Calculated properties

TaMo2N (tantalum molybdenum nitride) (P4/nmm), spin-orbit: if heavy
functional: the Boltzmann equation for a metal (r²SCAN, scaled by Ziman's formula, with PBEsol's spin-orbit correction)
electrical resistivity due to phonon scattering at 77 K in the Ziman approximation, using r2SCAN with any correction for spin-orbit interaction: 1.93 micro-ohm cm